Computed values

At the PBEsol level, Si: silicon with 1 As added and 2 Si removed, structure 53f05a shows a relative energy (starting structure = 0) of -0.74 eV.